formula, symmetry, system, functional, result
TaWAl₁₀, "P312, No. 149", [112̄0] axis strained uniaxially by -1.2%, r2SCAN meta-GGA, strain energy Es 1.480 meV per atom; uniaxial normal stress (compression negative) -2.576 GPa
rock-salt HfN, Fm-3m, "-2.4% biaxial strain in the (001) plane, other dimensions held", PET-OMat-S (machine-learned potential), strain energy Es 29.29 meV per atom; half-trace of the in-plane stress tensor (compression negative) -18.17 GPa
CdZnGa4O8, F-43m, +1% uniaxial strain along [001], GFN1-xTB (tight binding), strain energy Es 0.192 meV per atom; uniaxial normal stress (compression negative) 0.531 GPa
4H-germanium, -, ε_biax = +1% in the (0001) plane, PW91, strain energy Es 1.809 meV per atom; half-trace of the in-plane stress tensor (compression negative) 1.309 GPa
Cd2SSe, P3m1, -4.5% biaxial strain in the (0001) plane, DFT (PBEsol), strain energy Es 31.68 meV per atom; half-trace of the in-plane stress tensor (compression negative) -4.262 GPa
Li2TaNbO6, C2, -2% uniaxial strain along [010], MACE-MPA-0+D3(BJ) (machine-learned potential), strain energy Es 2.367 meV per atom; uniaxial normal stress (compression negative) -3.139 GPa
cubic tungsten trioxide, -, ε_biax = -1.6% in the (111) plane, DFT (PBE), strain energy Es 6.995 meV per atom; half-trace of the in-plane stress tensor (compression negative) -4.798 GPa
zincblende aluminum phosphide, -, [001] axis strained uniaxially by +3%, DFT (PBEsol), strain energy Es 4.945 meV per atom; uniaxial normal stress (compression negative) 2.685 GPa